DFT results

Within r²SCAN+rVV10, the iron antimonide Fe₂Sb₃ (space group R3̄c, rhombohedral) (remark: doubtful) is found to have an orbital moment of the most magnetic element of 0.098 μB.